Calculated properties

Task: estimate the r²SCAN result for Hf2Ni2Sn [P42/mnm].
Answer: absorption of a small sphere in water (400 to 700 nm) 12 μm²/μm³ and absorption of a small sphere in water (700 to 1350 nm) 3.8 μm²/μm³

Task: estimate the r²SCAN result for YAgZn4 [P6/mmm].
Answer: absorption of a small sphere in water (400 to 700 nm) 24 μm²/μm³ and absorption of a small sphere in water (700 to 1350 nm) 3.5 μm²/μm³

Task: estimate the r²SCAN result for NbMnRu2 [Fm-3m].
Answer: absorption of a small sphere in water (400 to 700 nm) 7.2 μm²/μm³ and absorption of a small sphere in water (700 to 1350 nm) 3.4 μm²/μm³

Q: What does r²SCAN give for Sr2PdGe2 [C2/m]?
A: The absorption of a small sphere in water (400 to 700 nm) is 21 μm²/μm³ and the absorption of a small sphere in water (700 to 1350 nm) is 8.2 μm²/μm³.

Q: What does r²SCAN give for ScMg3 [P4/mmm]?
A: The absorption of a small sphere in water (400 to 700 nm) is 19 μm²/μm³ and the absorption of a small sphere in water (700 to 1350 nm) is 5.5 μm²/μm³.

Task: estimate the r²SCAN result for Hf3Rh4Al [P4/mmm].
Answer: absorption of a small sphere in water (400 to 700 nm) 14 μm²/μm³ and absorption of a small sphere in water (700 to 1350 nm) 7.5 μm²/μm³

Task: estimate the r²SCAN result for SrPdN [P42/mmc].
Answer: absorption of a small sphere in water (400 to 700 nm) 22 μm²/μm³ and absorption of a small sphere in water (700 to 1350 nm) 14 μm²/μm³

Q: What does r²SCAN give for Ca2AgSn2 [P4/mbm]?
A: The absorption of a small sphere in water (400 to 700 nm) is 19 μm²/μm³ and the absorption of a small sphere in water (700 to 1350 nm) is 5.1 μm²/μm³.

Task: estimate the r²SCAN result for HfNbGe [I4/mmm].
Answer: absorption of a small sphere in water (400 to 700 nm) 13 μm²/μm³ and absorption of a small sphere in water (700 to 1350 nm) 4.9 μm²/μm³

Q: What does r²SCAN give for Y3PdGa3Si2 [P-62m]?
A: The absorption of a small sphere in water (400 to 700 nm) is 11 μm²/μm³ and the absorption of a small sphere in water (700 to 1350 nm) is 4.6 μm²/μm³.

Task: estimate the r²SCAN result for Sr2NiSn8 [P4/mmm].
Answer: absorption of a small sphere in water (400 to 700 nm) 12 μm²/μm³ and absorption of a small sphere in water (700 to 1350 nm) 2.2 μm²/μm³

Q: What does r²SCAN give for Sr2PtZn [Amm2]?
A: The absorption of a small sphere in water (400 to 700 nm) is 29 μm²/μm³ and the absorption of a small sphere in water (700 to 1350 nm) is 9.2 μm²/μm³.